Simulation summary

Task: estimate the DFT (r2SCAN) result for TlAl2N2 in P3m1.
Answer: crystallographic density D_x 6.69 g/cm3, formation energy ΔE_cp relative to the most competing phases 231 meV atom⁻¹, atomization energy per atom 4.84 eV per atom and N(E_F) 0.18 per eV per atom

Q: What does DFT (PBEsol) give for hexagonal TiHf11Mg11NaB48 in P6/mmm?
A: The crystallographic density D_x is 6.70 g/cm3, the formation energy ΔE_cp relative to the most competing phases is 52 meV atom⁻¹ and the N(E_F) is 0.11 per eV per atom.

Q: What does DFT (r2SCAN) give for tetragonal Rh3GaSe6 in I41/amd?
A: The crystallographic density D_x is 6.59 g/cm3, the formation energy ΔE_cp relative to the most competing phases is 19 meV atom⁻¹ and the atomization energy per atom is 3.98 eV per atom.

Task: estimate the DFT (r2SCAN) result for monoclinic IrCo3 in P2/c.
Answer: crystallographic density D_x 13.00 g/cm3, formation energy ΔE_cp relative to the most competing phases 42 meV atom⁻¹, atomization energy per atom 5.28 eV per atom and N(E_F) 0.80 per eV per atom

Q: What does DFT (r2SCAN) give for CaCu3Rh4O12 in Im-3?
A: The crystallographic density D_x is 6.87 g/cm3, the formation energy ΔE_cp relative to the most competing phases is 9 meV atom⁻¹, the atomization energy per atom is 4.61 eV per atom and the N(E_F) is 0.49 per eV per atom.

Task: estimate the DFT (r2SCAN) result for rhombohedral InZrB in R-3m (non-spin-polarized).
Answer: crystallographic density D_x 7.27 g/cm3, atomization energy per atom 5.39 eV per atom and N(E_F) 0.254 per eV per atom

Q: What does r2SCAN+rVV10 give for monoclinic Sn7Ga31MoSb16Te8Se in Cm?
A: The crystallographic density D_x is 5.50 g/cm3, the formation energy ΔE_cp relative to the most competing phases is 92 meV atom⁻¹, the atomization energy per atom is 3.14 eV per atom and the N(E_F) is 0.06 per eV per atom.

Task: estimate the DFT (PBEsol) result for tetragonal RuPrSi in P4/nmm.
Answer: crystallographic density D_x 7.35 g/cm3 and N(E_F) 0.68 per eV per atom

Task: estimate the DFT (r2SCAN) result for Zn28PdO30 in P3.
Answer: crystallographic density D_x 5.75 g/cm3, formation energy ΔE_cp relative to the most competing phases 46 meV atom⁻¹ and atomization energy per atom 3.75 eV per atom

Task: estimate the DFT (r2SCAN) result for hexagonal InNb3C2 in P63/mmc.
Answer: crystallographic density D_x 8.13 g/cm3, formation energy ΔE_cp relative to the most competing phases -7 meV atom⁻¹, atomization energy per atom 6.74 eV per atom and N(E_F) 0.36 per eV per atom

Task: estimate the DFT (r2SCAN) result for cubic Mn3Bi2YO11 in Pn-3.
Answer: crystallographic density D_x 7.59 g/cm3, formation energy ΔE_cp relative to the most competing phases 14 meV atom⁻¹, atomization energy per atom 4.98 eV per atom and N(E_F) 0.15 per eV per atom

Q: What does DFT (r2SCAN) give for hexagonal Ga2Fe6B in P-62m?
A: The crystallographic density D_x is 7.73 g/cm3, the formation energy ΔE_cp relative to the most competing phases is 21 meV atom⁻¹, the atomization energy per atom is 4.57 eV per atom and the N(E_F) is 0.64 per eV per atom.

Q: What does DFT (r2SCAN) give for hexagonal ZrLu2N3 in P63/mmc?
A: The crystallographic density D_x is 10.44 g/cm3, the formation energy ΔE_cp relative to the most competing phases is 53 meV atom⁻¹, the atomization energy per atom is 6.78 eV per atom and the N(E_F) is 0.07 per eV per atom.

Q: What does DFT (r2SCAN) give for trigonal Zr2KAsN2 in P-3m1?
A: The crystallographic density D_x is 5.22 g/cm3, the formation energy ΔE_cp relative to the most competing phases is 234 meV atom⁻¹, the atomization energy per atom is 5.38 eV per atom and the N(E_F) is 0.10 per eV per atom.

Task: estimate the DFT (r2SCAN) result for tetragonal Ti4O5 in I4/m.
Answer: crystallographic density D_x 5.00 g/cm3, formation energy ΔE_cp relative to the most competing phases 56 meV atom⁻¹, atomization energy per atom 6.61 eV per atom and N(E_F) 0.39 per eV per atom

Task: estimate the DFT (r2SCAN) result for orthorhombic TcYN2 in Pnma.
Answer: crystallographic density D_x 7.59 g/cm3, formation energy ΔE_cp relative to the most competing phases -4 meV atom⁻¹, atomization energy per atom 6.05 eV per atom and N(E_F) 0.16 per eV per atom

Q: What does DFT (r2SCAN) give for tetragonal Al2Au2U in P4/nmm?
A: The crystallographic density D_x is 11.43 g/cm3, the formation energy ΔE_cp relative to the most competing phases is -54 meV atom⁻¹, the atomization energy per atom is 4.43 eV per atom and the N(E_F) is 0.62 per eV per atom.

Q: What does DFT (r2SCAN) give for Zr5Zn4 in Im-3m?
A: The crystallographic density D_x is 6.98 g/cm3, the formation energy ΔE_cp relative to the most competing phases is 55 meV atom⁻¹, the atomization energy per atom is 4.05 eV per atom and the N(E_F) is 0.77 per eV per atom.

Q: What does vdW-DF-cx give for monoclinic CdHAsTeO6 in P21?
A: The crystallographic density D_x is 5.24 g/cm3 and the formation energy ΔE_cp relative to the most competing phases is 42 meV atom⁻¹.

Task: estimate the DFT (r2SCAN) result for cubic TaAg3S4 in P-43m.
Answer: crystallographic density D_x 5.57 g/cm3, formation energy ΔE_cp relative to the most competing phases 27 meV atom⁻¹ and atomization energy per atom 4.10 eV per atom

Q: What does r2SCAN+rVV10 give for RbY2ThO2N2 in R-3m?
A: The crystallographic density D_x is 7.02 g/cm3, the atomization energy per atom is 6.32 eV per atom and the N(E_F) is 0.186 per eV per atom.

Q: What does DFT (r2SCAN) give for trigonal Sr2BaAs2 in P-3m1?
A: The crystallographic density D_x is 4.21 g/cm3, the formation energy ΔE_cp relative to the most competing phases is -8 meV atom⁻¹ and the atomization energy per atom is 3.63 eV per atom.

Task: estimate the DFT (r2SCAN) result for orthorhombic CaCdAsO5H in P212121.
Answer: crystallographic density D_x 4.58 g/cm3, formation energy ΔE_cp relative to the most competing phases 20 meV atom⁻¹ and atomization energy per atom 4.37 eV per atom

Task: estimate the DFT (r2SCAN) result for Ac2O2(CN2) in Cmce.
Answer: crystallographic density D_x 7.64 g/cm3, formation energy ΔE_cp relative to the most competing phases -63 meV atom⁻¹ and atomization energy per atom 6.57 eV per atom